Simulation summary

tetragonal silver aluminum ditelluride in I4̄2d, No. 122, rhenium substituting for silver (Re_Ag), substitution level 1/8 / MACE-MPA-0 (machine-learned potential) / substitution energy 4.1 eV
monoclinic ordered Ba₀.₅Sr₀.₂₅Ca₀.₂₅ in Cm, No. 8, zirconium substituting for calcium (Zr_Ca), substitution level 1/9 / DFT-PBEsol (remark: doubtful: a missing or small moment may come from starting with too little spin, or none) / substitution energy 2.3 eV
monoclinic Hg₃Zn₅S₄Te₄ in Pm, No. 6, chlorine substituting for tellurium (Cl_Te) (site 4 of 4), substitution level 1/8 / DFT-HSE06 / substitution energy 0.3 eV
tetragonal Zr₂Cu₂Zn in P4/mbm, No. 127, indium substituting for zinc (In_Zn), substitution level 1/6 / DFT-HSE06 / substitution energy -0.8 eV
tetragonal silver tetrathioarsenate in I4̄2m, No. 121, bismuth substituting for sulfur (Bi_S), substitution level 1/32 / r2SCAN+D3(BJ) / substitution energy 1.3 eV
orthorhombic ZrCo₆Ge₆ in Immm, No. 71, silicon substituting for germanium (Si_Ge) (site 3 of 3), substitution level 1/12 / MACE-MPA-0 (machine-learned potential) / substitution energy -0.6 eV
α-diarsenic tritelluride, gold substituting for arsenic (Au_As) (6-fold site), substitution level 1/12 / r2SCAN+rVV10 / substitution energy 0.6 eV
hexagonal PtPd₅ in P6̄m2, No. 187, silver substituting for palladium (Ag_Pd) (site 2 of 3), substitution level 1/45 / DFT-r2SCAN / substitution energy -0.1 eV
wadsleyite (Mg2SiO4) in Imma, In substituting for Mg (site 1 of 3), 1 in 8 / DFT-HSE06 / substitution energy 6.4 eV
Ti₂GaC MAX phase in P6₃/mmc, No. 194, lead substituting for titanium (Pb_Ti), substitution level 1/16 / DFT-r2SCAN / substitution energy 5.0 eV
hexagonal tin ditelluride in P6₃mc, No. 186, iodine substituting for tellurium (I_Te) (site 1 of 2), substitution level 1/16 / DFT-r2SCAN (remark: doubtful: it includes the strain energy of another functional's geometry) / substitution energy -0.8 eV
hexagonal Zr₂Sn in P6₃/mmc, No. 194, hafnium substituting for zirconium (Hf_Zr) (11-fold site), substitution level 1/24 / DFT (LDA) (remark: doubtful: it includes the strain energy of another functional's geometry) / substitution energy 0.3 eV
tetragonal Mn₂Ga₃ in P4/m, No. 83, tin substituting for gallium (Sn_Ga) (next to 8 Ga and 4 Mn), substitution level 1/18 / DFT-PBEsol / substitution energy 1.3 eV
Y3AlC in Pm-3m, N substituting for C, 1 in 8 / MACE-MPA-0 (machine-learned potential) / substitution energy -2.5 eV
cubic Sc₄O in Pm3̄m, No. 221, tungsten substituting for scandium (W_Sc) (12-fold site), substitution level 1/32 / DFT-HSE06 / substitution energy 0.0 eV
orthorhombic Rb₂CdGe in Cmcm, No. 63, arsenic substituting for germanium (As_Ge), substitution level 1/8 / DFT-PBEsol (remark: doubtful) / substitution energy -0.8 eV